{"compound": "InAl7N8", "space_group": "Cm", "system": "interstitial Na, an ordered alloy", "method": "DFT-HSE06", "shortest Na–N separation, defect charge +1 [Å]": 2.10}
{"compound": "GaN", "system": "point defect Na(Ga)", "method": "DFT-r2SCAN", "remark": "this charge state isn't settled", "shortest Na–N separation, defect charge +1 [Å]": 2.20, "off-centre displacement of the Na atom at charge +1 [Å]": 0.02, "shortest Na–N separation, defect charge 0 [Å]": 2.19, "off-centre displacement of the Na atom at charge 0 [Å]": 0.05}
{"compound": "beta-Si₃N₄", "system": "point defect Na(Si)", "method": "DD-RSH-CAM", "remark": "this charge state isn't settled", "shortest Na–N separation, defect charge +3 [Å]": 2.30, "off-centre displacement of the Na atom at charge +3 [Å]": 2.56, "shortest Na–N separation, defect charge 0 [Å]": 2.37, "off-centre displacement of the Na atom at charge 0 [Å]": 2.24, "shortest Na–N separation, defect charge -1 [Å]": 2.20, "off-centre displacement of the Na atom at charge -1 [Å]": 2.11}
{"compound": "YAl3N4", "space_group": "Cm", "system": "interstitial Na, an ordered alloy", "method": "DD-RSH-CAM", "shortest Na–N separation, defect charge +1 [Å]": 2.30, "shortest Na–N separation, defect charge 0 [Å]": 2.25}